[transition-state theory with Eckart tunneling on ωB97M-V//ωB97X-D3(BJ)] homogeneous gas reaction in which SiH₃N(CH₃)₂ and SiF₄ swap ligands to yield SiH₂FN(CH₃)₂ and SiHF₃ (remark: not checked against measurements): common logarithm of the high-pressure limiting rate coefficient in cm³ molecule⁻¹ s⁻¹ at 100 °C = -32.9, common logarithm of the high-pressure limiting rate coefficient in cm³ molecule⁻¹ s⁻¹ at 200 °C = -29.0, common logarithm of the high-pressure limiting rate coefficient in cm³ molecule⁻¹ s⁻¹ at 300 °C = -26.5, common logarithm of the high-pressure limiting rate coefficient in cm³ molecule⁻¹ s⁻¹ at 400 °C = -24.7